Ni4HCl [#2], on the lattice of V4HCl; revPBE; electronic DOS in a window of about ±0.2 eV centered on the Fermi energy: 1.376 states/eV per atom; spin polarisation near the Fermi level: -77.09 %; largest atomic spin magnetic moment: 0.770 Bohr magnetons
TaTiRu3Co3 [#99]; DFT-r2SCAN; electronic DOS in a window of about ±0.2 eV centered on the Fermi energy: 1.106 states/eV per atom
NbSbI [#156]; PBEsol+SOC; electronic DOS in a window of about ±0.2 eV centered on the Fermi energy: 0.936 states/eV per atom; mean carrier speed at the Fermi energy: 3.165 10⁵ m/s
Sn2CdSeTe2 [#156]; DFT-PBEsol (remark: doubtful); electronic DOS in a window of about ±0.2 eV centered on the Fermi energy: 0.090 states/eV per atom